First-principles data

[r²SCAN+rVV10//rev-vdW-DF2] Ni(tmeda)Cl₂(ads) + AlH₃(ads) → Ni(tmeda)Cl(ads) + AlH₃Cl(ads) on Ni₂Al₃(10-11) with Al termination, tmeda: tetramethylethylenediamine (remark: this method puts whole depositions too far uphill): surface reaction energy ΔE, each adsorbate in its own cell = -0.51 eV
[r²SCAN+rVV10] H-terminated GaN(000-1), reaction GaCl3(g) + H* → GaCl2* + HCl(g) (exchange with a surface group; the molecule's Cl atom bonds to the surface group's H atom, and the rest of the molecule stays on the surface) at a surface N atom, three out of four top-layer atoms carry H, 1.05 nm² simulation cell (remark: not checked against measurements): net reaction energy including product desorption, from separated reactants to separated products = -0.24 eV
[rev-vdW-DF2 on r²SCAN+rVV10 geometries] a-SiOC (9 at.% C, H-free, Si₄₂C₁₀O₆₄ supercell), reaction Si-C + CH3OH → Si-OCH3 + H-C of one molecule with one Si-C bond, lowest identified by screening such bonds (remark: the same calculation in r2SCAN+rVV10 missed its lab check on reaction energies; the glass is a bond-switching model): ΔEr with respect to the isolated gas molecule and the empty glass host (exothermic if < 0) = -2.51 eV
[optB88-vdW//rev-vdW-DF2] decomposition of adsorbed Hf(NH₂)F₂ to adsorbed HfF₂ and adsorbed NH₂ on Hf/N-terminated HfN(100) (remark: this method puts whole depositions too far uphill): surface reaction energy ΔE, each adsorbate in its own cell = 0.54 eV
[optB88-vdW//rev-vdW-DF2] reaction Co(EtCp)2* + H* → Co(EtCp)* + EtCpH* on Co/Si-terminated CoSi2(110), EtCpH: 1-ethylcyclopentadiene (remark: this method puts whole depositions too far uphill): surface reaction energy ΔE, each adsorbate in its own cell = -1.77 eV
[rev-vdW-DF2 on r²SCAN+rVV10 geometries] Si₃₆O₇₅H₆ model of amorphous SiO₂ with a 1:6 OH-to-Si ratio, reaction Si-O + CH3OH → Si-OCH3 + H-O of one molecule with one Si-O bond, avg. over 3 typical bond sites (remark: the same calculation in r2SCAN+rVV10 missed its lab check on reaction energies; the glass is a bond-switching model; at some sites it includes a lasting rearrangement of the glass): ΔEr with respect to the isolated gas molecule and the empty glass host (exothermic if < 0) = 0.67 eV
[RPBE//rev-vdW-DF2] bond cleavage in adsorbed SiHI yielding SiI* + H* on the Mo/Si termination of tetragonal MoSi₂(110) (remark: not checked against measurements): surface reaction energy ΔE, each adsorbate in its own cell = -0.13 eV
[HSE06-D3(BJ)//r²SCAN+rVV10] otherwise H-covered diamond(110), reaction NH2* → NH* + H* (decomposition of an adsorbed fragment; the group's H moves to a surface C atom that is bonded to its site) at two bonded surface atoms (C-NH2 and bare C), 1.07 nm² supercell (remark: not checked against measurements): total-energy change on reaction = 0.02 eV
[rev-vdW-DF2 on r²SCAN+rVV10 geometries] Y₂O₃ glass, reaction Y-O + HCl → Y-Cl + H-O of one molecule with one Y-O bond, local geometry of one bond selected for a low transition state: length 2.32 Å, Y–O–Y angles involving it 96° and 131°, 6 O nearest neighbours at the attacked Y, 3 Y at the leaving O (remark: the same calculation in r2SCAN+rVV10 missed its lab check on reaction energies; a learned potential made the glass; other bonds change too; the search is unsure in glasses with a metal; the molecule falls apart with no barrier): ΔEr with respect to the isolated gas molecule and the empty glass host (exothermic if < 0) = -1.09 eV
[r²SCAN+rVV10//rev-vdW-DF2] NH* dissociation into H* and N* on Rh(211) with 9.4 preadsorbed NH per nm², surface cell area 1.07 nm² (remark: not checked against measurements; the layer rearranges into a higher form than its reference, and a lower one may exist; the slab's lower magnetic state isn't used): surface reaction energy ΔE, each adsorbate in its own cell = 0.09 eV
[HSE06-D3(BJ)//r²SCAN+rVV10] clean a-Al₂O₃ surface, etch step ClF3(g) → ClF2 (on 1 Al and 1 O) + F (on 1 Al) (ClF3 breaking its Cl-F bond), 1.11 nm² surface cell (remark: not checked against measurements; a lower product lies off this path; one patch of a glass that a learned potential made): energy of the product state with respect to the non-interacting reactants = -3.62 eV
[rev-vdW-DF2//r²SCAN+rVV10] (2×1) Si(100) with one chlorine atom chemisorbed on each atom of the surface dimers, etch step (*Ge)(*Si)SiCl2 + Cl2(g) → (*Ge)SiCl3 + *SiCl (Cl2 breaking the Si-Si back bond; once the site has reacted with 1 Cl2; Ge in place of one of the site's Si neighbours), 1.18 nm² surface cell (remark: not checked against measurements; includes the strain of a crowded layer): energy of the product state with respect to the non-interacting reactants = -2.22 eV, reaction energy from separated reactants to product at the most favorable site found = -2.55 eV
[optB88-vdW//rev-vdW-DF2] the reaction AlH(CH3)2* → AlH(CH3)* + CH3* on Al/Ni-terminated NiAl(110) precovered with 3.2 PF3 per nm², 0.94 nm² cell (remark: this method puts whole depositions too far uphill): surface reaction energy ΔE, each adsorbate in its own cell = -0.01 eV
[RPBE//rev-vdW-DF2] the reaction cyclo[C(CH3)N(CH3)SiHN(CH3)]* → SiHN(C(CH3)(NCH3))(CH3)* on Ni(111) (remark: not checked against measurements): surface reaction energy ΔE, each adsorbate in its own cell = -0.56 eV
[RPBE//r²SCAN+rVV10] a-Si₃N₄ surface at coverages of 4.3 nm⁻² for NH₂ and 4.3 nm⁻² for NH, etch step (*N)2(*NH)SiF + HF(g) + HF(g) → (*N)2SiF2 + *NH2 + HF(g) (HF breaking the Si-N back bond (to *NH), with a second HF as the proton's relay), 1.16 nm² slab cell, reaction at the Si with starting bonds of 1.61 Å to F and 1.70, 1.78 and 1.82 Å to N, of which the 1.70 Å one is cleaved (remark: not checked against measurements; one patch of a glass that a learned potential made; one site of one small amorphous model; other bonds change too; the surface is metastable, as it has a lower form): reaction energy ΔE at the most favourable site found (isolated reactants to isolated products) = 1.63 eV
[RPBE//rev-vdW-DF2] decomposition of adsorbed SiH₂CH₃ to adsorbed CH₃ and adsorbed SiH₂ on Si/Ti-terminated Ti₅Si₃(0001) (remark: not checked against measurements; the program warned about an electronic state): surface reaction energy ΔE, each adsorbate in its own cell = 0.09 eV
[RPBE//r²SCAN+rVV10] bare GaSb(110), etch step (*Br)(*Sb)GaBr2 → the surface without it + GaBr3(g) (GaBr3 leaving; once the site has reacted with 3 Br2), 1.58 nm² cell (remark: not checked against measurements; other bonds change too): net reaction energy after product desorption = -0.53 eV
[RPBE//rev-vdW-DF2] elementary step HCOOH* → HCO* + OH* on the Ru(0001) surface precovered by cyclohexa-1,3-diene (1.9 per nm²), 1.59 nm² cell, chd: 1,3-cyclohexadiene (remark: not checked against measurements; an adsorbed state may be short-lived): surface reaction energy ΔE, each adsorbate in its own cell = -0.32 eV
[rev-vdW-DF2] elementary step SiF₄* → SiF₃* + F* on Si-terminated WSi₂(112) (tetragonal phase) at an initial F* coverage of 9.6 nm⁻², surface cell area 1.24 nm² (remark: not checked against measurements; the surface itself rearranges; the layer rearranges into a higher form than its reference, and a lower one may exist; an adsorbed state may be short-lived; may include a further rebuilding of the surface): surface reaction energy ΔE, each adsorbate in its own cell = 0.95 eV
[r²SCAN+rVV10//rev-vdW-DF2] Al(CH₃)₃Cl* → Al(CH₃)₃* + Cl* on the Al-terminated D0₂₃ ZrAl₃(110) surface (remark: this method puts whole depositions too far uphill): surface reaction energy ΔE, each adsorbate in its own cell = -0.83 eV
[r²SCAN on r²SCAN+rVV10 geometries] amorphous Hf2Si2O5N2, reaction Si-O + H2 → Si-H + H-O of one molecule with one Si-O bond, at one 1.64 Å bond picked for a low transition state, with the attacked Si bonded to 3 O and 1 N, and the leaving O to 1 Si and 2 Hf at angles of 90° and 138° to the bond (remark: the same calculation in r2SCAN+rVV10 missed its lab check on reaction energies; a learned potential made the glass; other bonds change too; the search is unsure in glasses with a metal; the attacked bond doesn't fully break): ΔEr with respect to the isolated gas molecule and the empty glass host (exothermic if < 0) = 1.11 eV
[rev-vdW-DF2] decomposition of surface-bound OC(O)CHC(O)O to surface-bound OC(O)CHCO and oxygen adatom on Pt(111) (remark: not checked against measurements): surface reaction energy ΔE, each adsorbate in its own cell = 0.01 eV
[RPBE//r²SCAN+rVV10] pristine GaP(110) surface, etch step (*P)2(*PH)GaCl → the surface without it + GaCl(g) (GaCl leaving; once the site has reacted with 1 HCl), 1.25 nm² surface cell (remark: not checked against measurements): net reaction energy after product desorption = 1.91 eV, desorption energy of the volatile product = 0.54 eV
[rev-vdW-DF2] reaction TiCp2* → Ti(Cp)* + (Cp)* on Si/Ti-terminated C54-TiSi2(131) (axes a < b < c) (remark: this method puts whole depositions too far uphill; an adsorbate's ring lies on the surface, and has nearly left its metal): surface reaction energy ΔE, each adsorbate in its own cell = -0.14 eV